Ta3V8Au (P3m1), Sc substituting for Ta (next to 3 Au, 1 Ta and 12 V), 11.1% Sc
functional: DFT-LDA
density of states within about 0.4 eV of the Fermi level: 1.051 states/eV per atom

Mg7YZn5 (Cm), neutral Zn vacancy (12-fold site), 26-atom cell
functional: DFT (PBEsol)
density of states within about 0.4 eV of the Fermi level: 0.416 states/eV per atom

HfPtPd2Te8 (P3m1, No. 156)
functional: DFT-LDA
density of states within about 0.4 eV of the Fermi level: 0.428 states/eV per atom

TiAg3Zn12 (P4/mmm, No. 123)
functional: HSE06 hybrid DFT
density of states within about 0.4 eV of the Fermi level: 0.279 states/eV per atom

BaLaAl2Ge2 (P-3m1, No. 164), v(Al)^{0} defect, 54-atom supercell
functional: HSE06 hybrid DFT
remark: doubtful: the cells may differ in a second way, such as a distortion that only some of them made, so their differences needn't come from the stated change
density of states within about 0.4 eV of the Fermi level: 0.363 states/eV per atom

Cu2AgZn4 (C2/m)
functional: WC
density of states within about 0.4 eV of the Fermi level: 0.238 states/eV per atom

Sc3Ga (Pm-3m, No. 221), O(i)^{0} defect, 32-atom supercell
functional: DFT (PBEsol)
density of states within about 0.4 eV of the Fermi level: 1.187 states/eV per atom

Y2PdGa (Fm-3m, No. 225)
functional: HSE06 hybrid DFT
density of states within about 0.4 eV of the Fermi level: 0.483 states/eV per atom

ordered Sn0.25Si0.75 (C2/m, No. 12)
functional: r2SCAN+rVV10
density of states within about 0.4 eV of the Fermi level: 0.167 states/eV per atom

Au5Cu7 (C2/m, No. 12), O(i)^{0} defect, 36-atom supercell
functional: BEEF-vdW
density of states within about 0.4 eV of the Fermi level: 0.278 states/eV per atom

Sc4BiSe2 (P21/m), neutral Bi vacancy, 28-atom cell
functional: HSE06 hybrid DFT
density of states within about 0.4 eV of the Fermi level: 0.533 states/eV per atom

A15 trivanadium silicide, Cr(V) defect, x_Cr = 16.7%
functional: MN12-SX
density of states within about 0.4 eV of the Fermi level: 0.686 states/eV per atom

V5S4 (I4/m, No. 87), Na(V) defect (7-fold site), 1 in every 15 substituted
functional: HSE06 hybrid DFT
remark: doubtful: the average over energy may be far from the value at the Fermi level itself, and can even change the other way
density of states within about 0.4 eV of the Fermi level: 0.370 states/eV per atom

TaV2W3 (P4/mmm, No. 123)
functional: BEEF-vdW
density of states within about 0.4 eV of the Fermi level: 0.839 states/eV per atom

Hf6ZrN7 (C2/m, No. 12)
functional: OFR2
density of states within about 0.4 eV of the Fermi level: 0.312 states/eV per atom

TaNb2MoGe8 (Pm), Al substituting for Ge (site 1 of 8), 1 in 16
functional: r2SCAN+SOC
density of states within about 0.4 eV of the Fermi level: 0.490 states/eV per atom

Mg3TiRh4 (P4/mmm, No. 123), Pt(Rh) defect, 1 in every 16 substituted
functional: DFT (PBEsol)
density of states within about 0.4 eV of the Fermi level: 0.375 states/eV per atom

La3HfSb5 (P6_3/mcm, No. 193), v(Sb)^{0} defect (7-fold site), 36-atom supercell
functional: HSE06 hybrid DFT
density of states within about 0.4 eV of the Fermi level: 0.236 states/eV per atom

Pd8AuSn2 (P-1, No. 2), Al(Sn) defect, 1 in every 6 substituted
functional: r2SCAN meta-GGA
density of states within about 0.4 eV of the Fermi level: 0.436 states/eV per atom

ZrRh8Sb2 (Immm), neutral Zr interstitial, 33-atom cell
functional: DFT (PBEsol)
remark: doubtful: the average over energy may be far from the value at the Fermi level itself, and can even change the other way
density of states within about 0.4 eV of the Fermi level: 0.745 states/eV per atom

NbCo2 (Fd-3m, No. 227)
functional: AM05
density of states within about 0.4 eV of the Fermi level: 1.524 states/eV per atom

La4As3Se (P2/c, No. 13)
functional: MS0
density of states within about 0.4 eV of the Fermi level: 0.270 states/eV per atom

Mg4Pd6SnPb (C2/m, No. 12)
functional: rev-vdW-DF2
density of states within about 0.4 eV of the Fermi level: 0.373 states/eV per atom

TiCuAl (P-6m2, No. 187), v(Ti)^{0} defect, 36-atom supercell
functional: r2SCAN+rVV10
density of states within about 0.4 eV of the Fermi level: 0.710 states/eV per atom

Pt2CuAl (P4/mmm), In substituting for Cu, 1 in 8
functional: rev-vdW-DF2
density of states within about 0.4 eV of the Fermi level: 0.218 states/eV per atom

HfTa2Nb2C5 (R-3m, No. 166), W(Ta) defect, 1 in every 8 substituted
functional: r2SCAN meta-GGA
density of states within about 0.4 eV of the Fermi level: 0.276 states/eV per atom

Ru4Pt (P6_3/mmc, No. 194), Pd(Pt) defect, x_Pd = 12.5%
functional: DFT (PBEsol)
density of states within about 0.4 eV of the Fermi level: 0.927 states/eV per atom

ZrGa2-type TiAl2, Pb(Al) defect (site 3 of 3), 1 in every 24 substituted
functional: r2SCAN meta-GGA
density of states within about 0.4 eV of the Fermi level: 0.435 states/eV per atom

Y2SnN (P63/mmc), O substituting for N, 1 in 8
functional: HSE06 hybrid DFT
density of states within about 0.4 eV of the Fermi level: 0.300 states/eV per atom

Sc2Pd5PtSi (Cm, No. 8)
functional: N12
density of states within about 0.4 eV of the Fermi level: 0.393 states/eV per atom

Ti6V7 (R-3m, No. 166), Va(Ti)^{0} defect (15-fold site), 52-atom supercell
functional: HSE06 hybrid DFT
density of states within about 0.4 eV of the Fermi level: 1.201 states/eV per atom

HfPd6Ag (P4/mmm, No. 123), Cu(Ag) defect, 1 in every 4 substituted
functional: r2SCAN meta-GGA
density of states within about 0.4 eV of the Fermi level: 0.745 states/eV per atom